Simulation summary

compound; system; method; remark; result
bare Pd(111); "O atom (in OH; bonded to H, and to 2 Pd of the surface; donating an H bond to O) of reacted H2O2 (split into 2 × OH (on Pd)), coverage 0.95 per nm²"; r²SCAN+rVV10; other products may be lower; "bonded O–H distance 1.01 Å; bond length between adsorbate O and surface Pd 2.07 Å; hydrogen-bond distance from the donated H to the O acceptor 1.63 Å; vertical distance above the highest heavy atom of the adsorbate-free surface 1.5 Å"
HfO2(-111) (monoclinic, hydroxylated, 2.3 terminal OH nm⁻² + 2.3 bridging OH nm⁻²); "surface O atom (bonded to H and Hf, and to Al of the adsorbate; donating an H bond to O; level with the adsorbate-free surface's top heavy atom) beside intact adsorbed Al(NMe2)3, coverage 0.76 per nm²"; r²SCAN+rVV10; -; "bonded O–H distance 0.97 Å; bonded O–Hf distance 2.14 Å; bond length between surface O and adsorbate Al 1.81 Å; hydrogen-bond distance from the donated H to the O acceptor 2.05 Å"